[r²SCAN] AuLaMg2Pt (I4mm, tetragonal): electrons per atom (filled shells, Au 5d) = 9.7, band centre from the Fermi level (filled shells, Au 5d) = -5.17 eV
[r²SCAN] MgIrB4 (Pbam): calculated band gap with spin-orbit coupling = 0.00 eV